Formula & Symmetry & Case & Theory & Result \\
\hline
CaY$_4$Sb$_4$Te & I4/m & - & r2SCAN & net magnetic moment 0.00 μB/atom \\
Fe$_2$PdPt & P4/mmm & (2 1 2) slab & r2SCAN & work function 4.54 eV \\
Lu$_4$Ta$_{12}$O$_{35}$S & P1 & - & r²SCANh & calculated band gap with spin-orbit coupling 3.20 eV; density 9.02 g/cm³; energy above competing phases 36 meV/atom \\
Cu$_{11}$Mg$_2$BeInSn$_5$Te$_{20}$ & I$\bar{4}$ & - & r²SCAN+rVV10 & net magnetic moment 0.00 μB/atom \\